Simulation summary

When SrAuP (space group P6$_3$/mmc) is calculated with r2SCAN+rVV10, the formation enthalpy is -1.0 eV atom⁻¹.
When Ca2H3I (space group P-3m1) is calculated with r2SCAN+rVV10, the formation enthalpy is -1.0 eV atom⁻¹.
When Ca$_2$PH (space group R$\bar{3}$m) is calculated with r2SCAN, the formation enthalpy is -1.0 eV atom⁻¹.
We ran r2SCAN+rVV10 on Cs$_2$MoI$_6$ (space group Fm$\bar{3}$m) and found that its formation enthalpy is -1.0 eV atom⁻¹.
When Be2PN3 (space group Cmc21) is calculated with r2SCAN, the formation enthalpy is -1.2 eV atom⁻¹.
When B2 YRh (space group Pm$\bar{3}$m) is calculated with r2SCAN, the formation enthalpy is -0.9 eV atom⁻¹. As measured, it has a formation enthalpy of -0.789 eV/atom (298 K, high temperature calorimetry).
When ordered Ta$_{0.5}$Nb$_{0.5}$C (space group R$\bar{3}$m) is calculated with r2SCAN, the formation enthalpy is -0.7 eV atom⁻¹.
We ran r2SCAN on CaFe2O4-type SrIn$_2$O$_4$ and found that its formation enthalpy is -2.2 eV atom⁻¹.